Computed values

Within r²SCAN, CeNi₂Al₅ (Immm, #71) is found to have an average Bader volume of Ce of 21.5 Å3, an average Bader volume of Ni of 28.5 Å3 and an average Bader volume of Al of 10.9 Å3.

Within r²SCAN, TiTaCr₄ (F-43m, #216) is found to have a volume per atom of 13 Å³/atom.

Within r²SCAN, Sc₃Ni (Immm, #71) is found to have a nearest-neighbour bond length d(Sc–Ni) of 2.59 Å.

Within r²SCAN, Sr5AuIn4 (P4/mmm) is found to have a width of the photon-energy range with hyperbolic dispersion of 0.00 eV and a mean imaginary part of the interband dielectric function from 800 to 2500 nm of 22.

Within r²SCAN, CeMg2Ni9 (R-3m) is found to have a formation energy of -0.2 eV/atom.

Within r²SCAN, La₅CuZn₄ (P4/mmm, #123) is found to have an imaginary dielectric function ε2 (interband only) at 0.5 eV of 44, an imaginary dielectric function ε2 (interband only) at 0.75 eV of 29, an imaginary dielectric function ε2 (interband only) at 1 eV of 27, an imaginary dielectric function ε2 (interband only) at 1.25 eV of 29, an imaginary dielectric function ε2 (interband only) at 1.5 eV of 27 and an imaginary dielectric function ε2 (interband only) at 2 eV of 20.

Mg₂SnN (P6₃/mmc, #194) was studied in r²SCAN, where its nitrogen electric field gradient (Vzz) equals 2.36 ×10²¹ V/m², its EFG asymmetry (N) equals 0.00, its modulus of the nitrogen nuclear quadrupole coupling e²Qq/h equals 1.17 MHz and its position of the highest-frequency peak in the nitrogen NQR spectrum equals 0.874 MHz.

Cs₂HfBi₂ (Ibam, #72) was studied in HSE06, where its calculated direct gap Eg^dir equals 0.72 eV, its calculated band gap including spin-orbit coupling equals 0.53 eV and its calculated Eg^dir (with SOC) equals 0.62 eV.

KTl (Cmce, #64) was studied in r2SCAN shifted to the HSE06 gap, where its real part of the refractive index for E ∥ a at 589 nm equals 2.10, its b-axis refractive index at 589 nm equals 2.30 and its refractive index for 589 nm light polarised parallel to the c-axis equals 2.11.

Cs3Sm3PuS8 (R-3m) was studied in r2SCAN+rVV10, where its Pu local moment (4f moments not included) equals 4.01 μB.

Within r²SCAN, SrMg₄Cu₂ (P4₂/mnm, #136) is found to have a width of the photon-energy range with hyperbolic dispersion of 0.00 eV and a mean imaginary part of the interband dielectric function from 800 to 2500 nm of 47.

Within HSE06, C₁₄H₂₁N₃OS (P-1, #2) is found to have a calculated direct gap Eg^dir of 4.88 eV and a calculated band gap including spin-orbit coupling of 4.87 eV.

Within r²SCAN, In₁₄BiSb (Amm2, #38) is found to have a formation energy of 0.0 eV/atom.

La₂Pd₆As₃ (P-62m, #189) was studied in r²SCAN, where its stiffness coefficient c11 equals 172 GPa, its stiffness coefficient c12 equals 95.4 GPa, its stiffness coefficient c13 equals 90.0 GPa, its stiffness coefficient c33 equals 160 GPa and its stiffness coefficient c44 equals 41.8 GPa.

Ba2CaF6 (Immm) was studied in r²SCAN, where its volume per atom equals 18 Å³/atom.

Within r²SCAN, Zr3Rh2CuAl3 (P-62m) is found to have a nearest-neighbour bond length d(Cu–Al) of 2.49 Å, a nearest-neighbour bond length d(Rh–Al) of 2.73 Å and a nearest-neighbour bond length d(Zr–Rh) of 2.77 Å.